At the vdW-DF3-opt1 level, the orthorhombic Ag$_2$AlSc$_2$(110) surface in Cmmm, no. 65 (8.4 Å thick) (remark: doubtful: it includes the strain energy of another functional's geometry) shows a surface energy of 1.63 J m-2.
At the PBEsol level, the tetragonal Co$_3$Ni$_2$Pd(110) surface in P4/mmm, no. 123 (5.3 Å thick) shows a surface energy of 2.51 J m-2.
According to r2SCAN, Zn substituting for Cu (site 2 of 2) in BaSr3Cu2 in C2/m (1 in 12) has a DOS near E$_F$ (about ±0.4 eV) of 0.878 states/eV per atom.
According to r2SCAN, Bi substituting for Al in beta1-Cu3Al in Fm-3m (12.5% Bi) has a DOS near E$_F$ (about ±0.4 eV) of 0.268 states/eV per atom.
According to HSE06, the rhombohedral HgSTe$_4$Zn$_4$(11-20) surface in R3m, no. 160 (4.3 Å thick) has an average nearest-neighbour interatomic distance of 2.507 angstrom, a height difference between the highest and lowest nuclei in the film of 3.010 angstrom and a shortest interatomic contact of 2.269 angstrom.
According to PBEsol, the cubic AgCuInY(110) surface in F-43m, no. 216 (4.8 Å thick) has a work function φ of 3.67 eV.
According to HSE06, Au substituting for Hg (site 2 of 2) in CuHg2AlS4 in I-4 (1 in 10) has a calculated widest gap in the density of states around E$_F$ of 0.792 eV, a calculated E$_{LUMO}$ − E$_{HOMO}$ of 0.344 eV, a total spin moment m$_s$ of the cell of 1 μ_B and a largest single-site spin moment (m$_{max}$) of 0.233 μ_B.
At the r2SCAN level, the monoclinic Bi$_2$NaO$_6$Ru(001) surface in P2$_1$/c, no. 14 (12.0 Å thick) (remark: not the ground state) shows an ionisation energy of 4.52 eV.
According to HSE06, TaMoS2Te2 in Pm (remark: doubtful: it includes the strain energy of another functional's geometry) has an enthalpy of formation of -0.69 eV atom⁻¹.
According to r2SCAN+rVV10, Tl$_{In}$ in tetragonal Co$_2$GaHf$_2$InIr$_2$ in P-4m2, no. 115 (1 in every 4 substituted) (remark: doubtful: it includes the strain energy of another functional's geometry) has a substitution energy E$_{sub}$ of 1.28 eV.
According to HSE06+D3, beta-V2O5 in P21/m has a calculated electronic band gap of 2.99 eV. Experiment gives V2O5 (Pmmn) a band gap of 2.3 eV.
At the rVV10 level, neutral Va$_{Ti}$ in trigonal Pt$_2$S$_2$Se$_4$Ti in P-3m1, no. 164 (36-atom supercell) (remark: doubtful: the average over energy may be far from the value at the Fermi level itself, and can even change the other way) shows a DOS near E$_F$ (about ±0.4 eV) of 0.373 states/eV per atom.